Calculated properties

| compound | system | method | remark | result |
|---|---|---|---|---|
| B substituting for Si at the coincidence interface of B20 CoSi(001) with Ta-terminated WC-type TaN(0001) | Γ = 1/1.54 atoms/nm², 8:21 interface supercell, twisted by 0°, TaN lattice strained -0.5% and -1.5% | DFT (PBEsol) | the same calculation in r2SCAN missed its lab check; an idealized interface, with no sites tried inside the TaN; the interface was relaxed in a higher electronic state; the conductor would break within itself first | ΔW_sep per solute atom (Rice-Wang), solute on the CoSi fracture surface, negative for embrittlement 1.25 eV |
| single gas-phase pair of neutral Ar and Ru atoms | lowest-energy state found, zero impact parameter, as a function of c.m. collision energy | scalar-relativistic PBE0 | not checked against measurements | apsis of the collision at 1 eV 2.261 Å; apsis of the collision at 3 eV 1.889 Å; apsis of the collision at 10 eV 1.589 Å; apsis of the collision at 30 eV 1.315 Å; apsis of the collision at 100 eV 1.029 Å; apsis of the collision at 300 eV 0.801 Å |
| splitting of chemisorbed SiHBr into adsorbed SiBr and a hydrogen adatom on Si-terminated MoSi2(112) with the tetragonal structure | - | optB88-vdW//rev-vdW-DF2 | the same calculation in rev-vdW-DF2 missed its lab check; the barrier may be too low, as DFT didn't follow the whole path | intrinsic activation energy of the surface step, from the adsorbed reactant 0.64 eV |
| alpha-gallium mononitride | Si_Ga–V_N pair, M_tot = 1 μ_B at q = +1, M_tot = 0 μ_B at q = 0 | r2SCAN meta-GGA | the pair isn't bound at some charges; this method missed its lab check | E(0/+) - E_VBM 2.25 eV; E_CBM - E(0/+) 0.11 eV |